Calculated properties

crystal & system & functional & remark & lower limit of log10 of the uptake rate on TiN(100) over that on Si3N4 (350 °C) & upper limit of log10 of the uptake rate on TiN(100) over that on Si3N4 (350 °C) \\
\hline
pristine TiN(100) compared to amorphous Si$_3$N$_4$ bearing NH$_2$ (4.3 nm⁻²) and NH (4.3 nm⁻²) & initial uptake of RuO4 after the inhibitor trimethoxy(phenyl)silane (100 Pa; a layer with a one-molecule gap in each cell wherever it stays), precursor pressure of 10 Pa & transition-state theory on optB88-vdW//r2SCAN+rVV10 (no better than guessing on published processes) & r2SCAN+rVV10 missed its lab check on sticking probabilities; first steps on ideal surfaces, not a film's selectivity; one patch of a glass that a learned potential made; the limits are for a further step that takes 1 s or no time; the slab has a lower form; this approach missed its lab check on selectivity; uptake on TiN(100) may be too high & 6.7 & 8.4 \\